Calculated properties

Crystal	Symmetry	System	Functional	Remark	Result
Se-substituted InP (F-43m, 3.7% Se occupancy on the P site, 7.3×10²⁰ cm⁻³)	-	periodically arranged neutral impurities, cell dimensions from r2SCAN+rVV10 for the undoped crystal, no spin-orbit interaction	TASK on r2SCAN geometries	the same calculation in HSE06 missed its lab check; the sampled k-points may miss some valleys	optical effective mass of electrons m*_opt 0.296 m_0; bare free-carrier plasmon energy 1.84 eV
monoclinic HfO2	P21/c	Mn migration by the interstitial mechanism, path: the lowest for long-range travel within one plane, charge +3	PBEsol	a rival form or path lies close; the supercell may bias an open shell's anisotropy; not checked against measurements	slope of migration energy vs. tensile biaxial strain in the (001) plane -24 meV/%; strain derivative of the migration barrier for uniaxial stress along [100] (tensile strain positive) -74 meV/%
gas-phase silylation reaction WO₂Cl₂ + SiH₄ → WO₂(SiH₃)Cl + HCl	-	-	transition-state theory with Eckart tunneling on r2SCAN-D4//ωB97X-D3(BJ)	not checked against measurements	log10 k at 100 °C (high-pressure limit, k in cm³ molecule⁻¹ s⁻¹) -35.1; log10 k at 200 °C (high-pressure limit, k in cm³ molecule⁻¹ s⁻¹) -30.3; log10 k at 300 °C (high-pressure limit, k in cm³ molecule⁻¹ s⁻¹) -27.2; log10 k at 400 °C (high-pressure limit, k in cm³ molecule⁻¹ s⁻¹) -24.9
clean Ir(111)	-	reaction AlCl3 → AlCl2* + Cl* (dissociative adsorption), 1.02 nm² supercell	transition-state theory on r2SCAN+rVV10	this method missed its lab check on barriers	log10 k (s⁻¹) for barrier crossing from the adsorbed state, 100 °C 8.3; log10 k (s⁻¹) for barrier crossing from the adsorbed state, 200 °C 9.2; log10 k (s⁻¹) for barrier crossing from the adsorbed state, 300 °C 9.9; log10 k (s⁻¹) for barrier crossing from the adsorbed state, 400 °C 10.3
underdense amorphous InGaZnO₄ of density 4.75 g/cm³	-	In atom (bonded to 5 O; 3.82 Å from the defect) at an O vacancy holding one H (charge +1; as H on metal; the missing O was bonded to 2 In and 1 Ga; nearest metals Ga at 1.7 Å, In at 2.1 Å, Zn at 3.3 Å, In at 3.4 Å and In at 3.6 Å)	r2SCAN	such values missed their lab check, which had only other elements; a learned potential made the glass; includes a lasting rearrangement of the glass	¹¹⁵In quadrupolar coupling constant C_Q -107 MHz; electric field gradient asymmetry parameter 0.59
gas-phase reaction Si(nPr)Cl3 + HF → SiFCl3 + C3H8	-	-	PBE0-D3(BJ)	-	enthalpy of reaction at 298 K -107.2 kJ mol⁻¹; entropy change of the reaction at 298 K and 1 bar 14 J/(mol K)
aqueous conversion of [Al(C6H4O2)2(H2O)2]⁻ (octahedral, singlet, ligand bound by 4 phenolic O) to [Al(C6H4O2)(C6H5O2)(OH)]⁻ (tetrahedral, singlet, ligand bound by 3 phenolic O, protonated at phenolic O)	-	balanced by liquid water; ligand, in any protonation state: catecholate	r2SCAN-D4/SMD//B3LYP-D4 with no outer waters	not checked against measurements	standard Gibbs energy change at 25 °C 19.4 kJ mol⁻¹
amorphous In-Ga-Zn oxide (In:Ga:Zn = 5:1:3)	-	O atom (neighbours Ga at 1.85 Å (which has 4 O), Zn at 1.97 Å (4 O), In at 2.11 Å (5 O), Zn at 2.46 Å (3 O); 3.19 Å from the defect) at an O vacancy (charge 0; the missing O was bonded to 2 In and 2 Zn; nearest metals Zn at 1.7 Å, Zn at 1.8 Å, In at 2.4 Å, In at 2.7 Å and Zn at 2.7 Å), 1 eV broadening, energy scale calibrated to ZnO's measured peak	LAK with a full core hole on r2SCAN geometries	such values missed their lab check; a learned potential made the glass	onset energy of the oxygen K-edge NEXAFS spectrum at the 0.25 Mb level 531.74 eV; intensity-weighted mean energy of the O K-edge absorption (528–548 eV) 538.34 eV; photon energy hν of the single maximum in the O K-edge photoabsorption cross-section 534.8 eV
hydroxylated α-Al2O3(0001), with 15.3 bridging OH per nm²	-	surface O atom (bonded to 2 Al, and to Ir of the adsorbate; accepting an H bond from O; 0.1 Å below the adsorbate-free surface's top heavy atom) beside the adsorbed product of the step O-H* + Ir(acac)3 → O-Ir(acac)2* + Hacac, coverage 0.73 per nm²	PBEsol ΔSCF on r2SCAN+rVV10 geometries	its lab check passed, but had no case like this; the product may have lower forms	O 1s BE (vs. E_vac of the adsorbate-free surface, one-point calibration to experiment) 533.66 eV; EB(O 1s) − EB(substrate O 1s) -0.68 eV
amorphous In-Ga-Zn oxide (In:Ga:Zn = 1:2:1)	-	Ga atom (bonded to 4 O; 3.41 Å from the defect) at interstitial H (charge -1; as a hydroxyl; nearest metals Zn at 2.4 Å, Ga at 2.5 Å, Zn at 2.6 Å, Ga at 2.7 Å and Zn at 2.7 Å)	HSE06 on r2SCAN geometries	such values missed their lab check; a learned potential made the glass; it may ionize in a larger cell; metals trap two of the electrons, and in HSE06 such forms are almost never as stable as charge +1	gallium-71 quadrupolar coupling C_Q 22.4 MHz
gaseous SiMe2(iBu)	-	name: isobutyldimethylsilicon	PBE0-D3(BJ)//ωB97X-D3(BJ)	this method's mean absolute error is over its lab check's limit	EA_ad 0.81 eV
polar orthorhombic (Pca21) HfO2 with Y on 12.5% of the cation sites and Nb on 12.5% of the cation sites	-	stress-free, one quasi-random Hf24Y4Nb4O64 cell, uniform polarization reversal with the polar and spacer layers swapping roles	PBEsol	not checked against measurements	E_reversed − E_initial (dopants fixed in place) -5.2 meV per formula unit; ferroelectric polarization Ps along c, half of the total reversal 2P_s 53.2 μC cm⁻²
SiMe2Cl2 adsorbed on bare Cu(111)	-	coverage 1.14 per nm², intact	vdW-DF2	the same calculation in r2SCAN+rVV10 missed its lab check; at best metastable, as a reacted form is lower in r2SCAN+rVV10	E_ads (negative for stable adsorption) -0.38 eV
hydroxylated m-ZrO₂(1̄11) with 4.5 bridging OH/nm²	-	reaction O-H* + Mo(MeCp)(CO)2(NO) → O-Mo(CO)2(NO)* + MeCpH (Mo(MeCp)(CO)2(NO) = dicarbonyl(methylcyclopentadienyl)(nitrosyl)molybdenum), surface cell area 1.33 nm²	optB88-vdW//r2SCAN+rVV10	not checked against measurements	reaction energy from the separated reactants to the adsorbed products -0.34 eV; net reaction energy with reactants and products at infinite separation 0.15 eV; energy required to desorb the gaseous product 0.49 eV
dehydrated a-SiO₂ surface carrying free OH groups (1.4 per nm²) alongside strained, exposed Si atoms	-	C atom (in C3H7O; bonded to 3 H and C; one of 2 alike) of reacted iPrOH (split into C3H7O (on Si) and H (on O)), adsorbate coverage of 0.69 per nm²	r2SCAN+rVV10	one small patch, and a learned potential made the glass; the surface is metastable, as it has a lower form; other products may be lower	C-H bond distance 1.09 Å; length of the C–C bond 1.51 Å; perpendicular height above the outermost heavy atom of the adsorbate-free substrate 1.0 Å
the gas-phase reaction TaBr5 + H2 → TaHBr4 + HBr	-	-	transition-state theory on r2SCAN-D4//PBE0-D3(BJ)	not checked against measurements; the saddle lies below the separated products	decadic logarithm of the rate per molecule (s⁻¹) at T = 200 °C with 100 Pa of the co-reactant -7.5; decadic logarithm of the rate per molecule (s⁻¹) at T = 300 °C with 100 Pa of the co-reactant -5.5; decadic logarithm of the rate per molecule (s⁻¹) at T = 400 °C with 100 Pa of the co-reactant -4.1